First-principles data

1. KFeAs (P4/nmm): r2SCAN meta-GGA volume 23.0 Å³/atom
2. KCr2O4 (Pmmn): r2SCAN+rVV10 (remark: the magnetic order is undecided) largest atomic moment 2.10 μB, magnetisation 0.64 T, size of the spin polarisation at Fermi level 100 %
3. GdRh2Zn (Fm-3m): DFT (PBE) volume 17.1 Å³/atom
4. La2MnGeO6 (R-3): r2SCAN+U computed least direct gap 2.99 eV
5. AgMo3Te3 (P6_3/m): r2SCAN meta-GGA energy of formation -0.19 eV/atom
6. Rb2TaNbSe6 (Cm): r2SCAN+rVV10 density 5.38 g/cm³, cohesive energy 4.43 eV/atom, states at Fermi level 0.074 per eV per atom
7. Cs3NaLiF5 (Cm): r2SCAN0 energy of formation -2.94 eV/atom
8. HfPd3 (Pm-3m): DFT (PBE) bulk modulus 179 GPa
9. LuAgS2 (I4_1md): r2SCAN meta-GGA net moment 0.00 μB/atom
10. Mn5IrSn2 (P4/mmm): r2SCAN meta-GGA density 8.94 g/cm³, energy above competing phases 31 meV/atom, cohesive energy 3.90 eV/atom, states at Fermi level 0.34 per eV per atom
11. Ti6Ag2In (I4/mmm), treated as non-magnetic: r2SCAN meta-GGA energy of formation -0.09 eV/atom
12. LiB3C (P4/mbm): r2SCAN meta-GGA bulk modulus 165 GPa
13. Mg2TiO4 (P4_122): r2SCANh energy of formation -3.19 eV/atom; vs measured: Mg2TiO4 (Fd-3m): formation enthalpy -2165 kJ/mol (298 K)
14. ScMgB (P-3m1): r2SCAN meta-GGA energy of formation -0.44 eV/atom
15. Cr2O3F3 (R3): r2SCAN+U volume 11.1 Å³/atom
16. Rb2PtAs2 (Cmcm): r2SCAN+rVV10 density 5.94 g/cm³, energy above competing phases 192 meV/atom, cohesive energy 3.19 eV/atom, states at Fermi level 0.77 per eV per atom
17. AgP3Se6 (R3): r2SCAN+rVV10 net moment 0.00 μB/atom
18. V3O2F4 (Pmn2_1): r2SCAN+rVV10 energy of formation -3.03 eV/atom
19. Al2SiCN2 (R3m): HSE06 hybrid DFT computed least direct gap 4.33 eV
20. Mn3Fe3SiP2 (P-6): r2SCAN meta-GGA density 6.72 g/cm³, energy above competing phases -18 meV/atom, cohesive energy 4.40 eV/atom, states at Fermi level 0.24 per eV per atom
21. Sc2Zr3Ge3B (P63/mcm): r2SCAN meta-GGA (remark: the magnetic order is undecided) largest atomic moment 0.19 μB, magnetisation 0.00 T, size of the spin polarisation at Fermi level 0.0 %, lead of parallel spins over the best other order -3 meV per magnetic atom
22. Ba3Fe2O7 (Cmcm): HSE06 hybrid DFT computed band gap 0.90 eV
23. LuAuIn (F-43m): r2SCAN meta-GGA net moment 0.00 μB/atom
24. alpha-PbF2 (Pnma): r2SCANh computed band gap 5.52 eV; vs measured: PbF2 (cubic, Fm-3m): band gap 5.0 eV